DFT results

formula	symmetry	case	functional	CBM effective mass [m_e]
germanium monosulfide	-	2D form	DFT (PBEsol)	0.17
ordered Cd0.25Hg0.25Zn0.5S	P3m1	(0001)-plane biaxial strain: +2%	DFT (PBEsol)	0.10
ordered HfS1.5Se0.5	P3m1	-	DFT (PBE)	0.56
LiCuCl2 (lithium copper chloride)	R-3m	under 9 GPa	PW91	0.40
MgGeO2	P4/nmm	-	DFT (r2SCAN)	0.46
Tl4Cl7 (thallium chloride)	R-3m	under 4 GPa	DFT (r2SCAN)	0.37
ordered GeZr0.5Hf0.5O3	Pmm2	-	LAK	0.51
ordered AlTe0.5Se0.5	P6_3mc	-	r²SCAN+D3(BJ)	0.44